We ran PBE+D3(BJ) on V_S^0 (next to 2 Si and 1 Sn) in ordered Sn0.5Si0.5SSe (Pm) (relative to the pure elements, supercell of 24 atoms) and found that its formation energy E_f is 1.5 eV.
We ran DFT (LDA) on Se_Bi^0 (site 1 of 6) in Bi6TeSe5 (P3m1) (relative to the pure elements, supercell of 36 atoms) (remark: doubtful: it includes the strain energy of another functional's geometry) and found that its formation energy E_f is -0.3 eV.
We ran DFT-PBEsol on a neutral In vacancy (site 2 of 4) in In4Ga3As7 (Cm) (42-atom cell, from the pure elements) and found that its formation energy E_f is 2.9 eV.
When V_As^0 (next to 1 Ga and 3 In) in ordered In0.75Ga0.25P0.5As0.5 (P3m1) (relative to the pure elements, supercell of 32 atoms) is calculated with SevenNet-l3i5 (machine-learned potential), the formation energy E_f is 1.9 eV.
When V_Zn^0 (site 4 of 4) in ordered ZnTe0.25Se0.75 (R3m) (relative to the pure elements, supercell of 32 atoms) is calculated with MACE-MPA-0 (machine-learned potential), the formation energy E_f is 2.0 eV.
When S_Hg^0 (site 1 of 6) in Hg6STe5 (P3m1) (relative to the pure elements, supercell of 36 atoms) is calculated with PET-OMat-S (machine-learned potential), the formation energy E_f is 1.6 eV.
When a neutral Si vacancy (site 3 of 7) in GeSi7C4 (P3m1) (36-atom cell, from the pure elements) is calculated with MACE-MPA-0 (machine-learned potential) (remark: doubtful: it includes the strain energy of another functional's geometry), the formation energy E_f is -1.0 eV.
When a neutral Sb vacancy (next to 3 Cd and 1 Sn) in CdSnSb2 (P3m1) (36-atom cell, from the pure elements) is calculated with DFT-PBEsol, the formation energy E_f is 0.9 eV.
When W_Mo^0 in ordered W0.5Mo0.5Te2 (P-6m2) (relative to the pure elements, supercell of 24 atoms) is calculated with DFT-PBE (remark: doubtful: it includes the strain energy of another functional's geometry), the formation energy E_f is 0.6 eV.
When V_In^0 in 3R-AgInO2 (relative to the pure elements, supercell of 28 atoms) is calculated with DFT-PBE, the formation energy E_f is 6.9 eV.
When Ga_i^0 in ordered Ga0.5Al1.5O3 (Pm) (relative to the pure elements, supercell of 30 atoms) is calculated with DFT-PBEsol, the formation energy E_f is 6.7 eV.
When a neutral Sb vacancy (next to 4 In) in InGaSb2 (P-4m2) (24-atom cell, from the pure elements) is calculated with DFT-PBE, the formation energy E_f is 1.8 eV.
We ran PBE+D3(BJ) on a neutral Zn-on-Sn antisite (site 2 of 2) in MgZnSn2O6 (R3) (40-atom cell, from the pure elements) (remark: doubtful: it includes the strain energy of another functional's geometry) and found that its formation energy E_f is 3.5 eV.
We ran DFT-r2SCAN on V_Al^0 in zinc-blende AlAs (Al-rich case, periodic cell with 32 atoms) (remark: doubtful: it includes the strain energy of another functional's geometry) and found that its formation energy E_f is 4.7 eV.
When a neutral In vacancy in InGaO3 (P63/mmc) (30-atom cell, from the pure elements) is calculated with DFT (LDA) (remark: doubtful: it includes the strain energy of another functional's geometry), the formation energy E_f is 9.6 eV.
When a neutral Cd-on-Te antisite (next to 1 Cd and 3 Zn) in CdZnTe2 (R3m) (28-atom cell, from the pure elements) is calculated with PBEsol+D3(BJ) (remark: doubtful: it includes the strain energy of another functional's geometry), the formation energy E_f is 3.9 eV.
We ran SevenNet-l3i5+D3(BJ) (machine-learned potential) on a neutral I-on-Ag antisite (6-fold site) in Ag5O6I (R-3c) (24-atom cell, from the pure elements) and found that its formation energy E_f is 0.1 eV.
We ran DFT-PBEsol on V_W^0 in NbW2CN2 (P-6m2) (relative to the pure elements, supercell of 24 atoms) and found that its formation energy E_f is 3.1 eV.
When V_Al^0 (4-fold site) in Al4GeO8 (C2/m) (relative to the pure elements, supercell of 26 atoms) is calculated with PET-OMat-S+D3(BJ) (machine-learned potential), the formation energy E_f is 12.1 eV.
When Li_i^0 in LiAlS2 (P3m1) (relative to the pure elements, supercell of 36 atoms) is calculated with WC (remark: doubtful: it includes the strain energy of another functional's geometry), the formation energy E_f is -0.2 eV.
When Ge_Si^0 (next to 3 C and 1 Ge) in Si3CGe2 (P3m1) (relative to the pure elements, supercell of 24 atoms) is calculated with DFT-PBE (remark: doubtful: it includes the strain energy of another functional's geometry), the formation energy E_f is 0.1 eV.
We ran DFT-PBEsol on a neutral Al interstitial in GaAlSbAs (R3m) (28-atom cell, from the pure elements) and found that its formation energy E_f is 2.0 eV.
When Sn_Ti^0 (next to 6 N) in Ti2SnCN2 (P3m1) (relative to the pure elements, supercell of 24 atoms) is calculated with DFT-PBEsol, the formation energy E_f is 6.0 eV.
When a neutral Y vacancy in rock-salt YN (Fm-3m) (32-atom cell, Y-rich) is calculated with AM05 (remark: doubtful: it includes the strain energy of another functional's geometry), the formation energy E_f is 8.8 eV.
When V_P^0 (site 4 of 4) in ordered GaP0.8As0.2 (Cm) (relative to the pure elements, supercell of 30 atoms) is calculated with DFT-r2SCAN (remark: doubtful: it includes the strain energy of another functional's geometry), the formation energy E_f is 3.8 eV.
We ran PW91 on Fe_Co^0 (6-fold site) in Fe3Co3O8 (R-3m) (relative to the pure elements, supercell of 28 atoms) (remark: doubtful: it includes the strain energy of another functional's geometry) and found that its formation energy E_f is -0.2 eV.
When a neutral Mo-on-Pt antisite in MoPt (P-6m2) (under -1% of biaxial strain in the (0001) plane, 36-atom cell, Pt-rich) is calculated with PET-OMAD-S (machine-learned potential), the formation energy E_f is 0.5 eV.
When As_N^0 in B2NAs (P-4m2) (relative to the pure elements, supercell of 32 atoms) is calculated with WC (remark: doubtful: it includes the strain energy of another functional's geometry), the formation energy E_f is 0.9 eV.
When a neutral Zn vacancy (site 1 of 2) in Zn2SiGeAs4 (I-4) (40-atom cell, from the pure elements) is calculated with PBE+D3 (remark: doubtful: it includes the strain energy of another functional's geometry), the formation energy E_f is 2.0 eV.
When Li_i^0 in GeSi5 (C2/m) (Ge-rich case, periodic cell with 36 atoms) is calculated with DFT (LDA), the formation energy E_f is 0.0 eV.
We ran optB86b-vdW on Co_Pt^0 in Co3PtGeSi3 (R3) (relative to the pure elements, supercell of 32 atoms) (remark: doubtful: it includes the strain energy of another functional's geometry) and found that its formation energy E_f is -0.6 eV.
When a neutral S vacancy (site 1 of 3) in W2S3Se (P3m1) (24-atom cell, from the pure elements) is calculated with PBE+D3(BJ), the formation energy E_f is 3.6 eV.